[r²SCAN+rVV10] clean Si-Co-Si trilayer-terminated CoSi2(111), F atom (in F5W; bonded to W; one of 3 alike) of reacted WF6 (split into F5W (on Co and Si) and F (on Si)), at a coverage of 0.91/nm² (remark: other products may be lower): bond length F-W = 1.83 Å, height above the adsorbate-free surface's top heavy atom = 2.7 Å